| compound | system | theory | remark | lower limit of log10 of the uptake-rate ratio Cu(111)/AlN at 150 °C | lower limit of log10 of the uptake-rate ratio Cu(111)/AlN at 250 °C | lower limit of log10 of the uptake-rate ratio Cu(111)/AlN at 350 °C | upper bound of log_10(r_Cu(111)/r_AlN), r = uptake rate, at 150 °C | upper bound of log_10(r_Cu(111)/r_AlN), r = uptake rate, at 250 °C | upper bound of log_10(r_Cu(111)/r_AlN), r = uptake rate, at 350 °C |
|---|---|---|---|---|---|---|---|---|---|
| bare Cu(111) compared with AlN(0001) terminated on its top Al atoms by NH$_{2}$ (three sites in four) and NH$_{3}$ (one site in four) | initial uptake of HfCl4 after the inhibitor acetylacetone (enol) (100 Pa; a full layer wherever it stays), precursor pressure of 10 Pa | transition-state theory on optB88-vdW//r²SCAN+rVV10 (no better than guessing on published processes) | r2SCAN+rVV10 missed its lab check on sticking probabilities; first steps on ideal surfaces, not a film's selectivity; the limits are for a further step that takes 1 s or no time; this approach missed its lab check on selectivity; uptake on Cu(111) may be too high | -8.0 | -9.3 | -9.6 | 0.0 | 0.3 | 0.9 |